Crystal; Symmetry; Case; Theory; Remark; Result
hexagonal La2O3; -; Al on the La site complexed with Ge on the La site, charge -1, atom: Ge with 3 O at 1.94 to 1.98 Å, part of the defect; PBEsol ΔSCF on r2SCAN geometries; such values missed their lab check; core-level Ge 2p binding-energy shift (relative to Ge on La's site at charge +1) -1.36 eV
α-quartz GeO2; P3_121, trigonal; germanium–oxygen divacancy, charge -2, atom: Ge with 4 O at 1.68 to 1.81 Å, 3.0 Å from the defect; PBEsol ΔSCF on r2SCAN geometries; "such values missed their lab check; an unsure alignment"; core-level Ge 2p binding-energy shift (relative to the perfect crystal) -1.97 eV